At the r²SCAN level, hexagonal Ti4GaC3 (space group P6_3/mmc) shows a relative area of the {0001} form in the equilibrium morphology of 24 %.